Calculated properties

r2SCAN gives Pb substituting for Al in YAlO3 [Pnma] (1 in 8) a total spin moment ms of the cell of 1 μB and a maximum local spin moment of 0.220 μB.

vdW-DF-C09 gives Se at the Te position in MnTe (manganese telluride) [I-4m2] (1/16 substitution) a total spin moment ms of the cell of 0.000 μB and a maximum local spin moment of 4.139 μB.

PBEsol predicts that the neutral Pb self-interstitial in Ba3Ti2PbO9 (barium titanium lead oxide) [Amm2] (30-atom host supercell) (remark: doubtful: the moment doesn't fit the electron count, so bands are partly filled on this k-mesh) has a total spin moment ms of the cell of 0.889 μB and a maximum local spin moment of 0.075 μB.

r2SCAN predicts that a neutral Rb vacancy (site 1 of 2) in Rb3LaCl6 (rubidium lanthanum chloride) [R-3] (30-atom host supercell) has a total spin moment ms of the cell of 1 μB and a maximum local spin moment of 0.101 μB.